DFT results

* Ta diffusion along the coincidence interface of Rh(111) with O-terminated α-quartz SiO2(0001), matched at 13:4 surface cells, rotated by 13.9°, SiO2 strained by -1.5% and -1.5%: r²SCAN (remark: this method missed its lab check; an idealized interface) ΔE_sub of Ta relative to the most stable Ta state there 0.00 eV, energy of the Ta–vacancy complex on Rh sites above the most stable Ta configuration there 0.96 eV
* intergranular diffusion of Ta along the Σ5 (210)[001] symmetrical tilt boundary in fcc Ir: GGA-PBEsol (remark: the same calculation in r2SCAN missed its lab check) ΔE_sub of Ta relative to the most stable Ta state there 0.00 eV, energy of the Ta–vacancy complex on Ir sites above the most stable Ta configuration there 1.17 eV, relative energy of the Ta interstitial or interstitialcy, referenced to the most stable Ta state there 1.68 eV